First-principles data

compound	case	theory	remark	Et − Ev (+2/0), 4H-SiC [eV]	Et − Ev (+1/0), 4H-SiC [eV]
near-interface O vacancy in polar-face SiO2/4H-SiC interface model 3	0.8 Å into a-SiO2 from interface 1 (a-SiO2 on Si-face (0001) 4H-SiC), 2 Si neighbors	r2SCAN	one site in one model; one charge is only metastable; the same calculation in HSE06 missed its lab check	-0.62	-1.39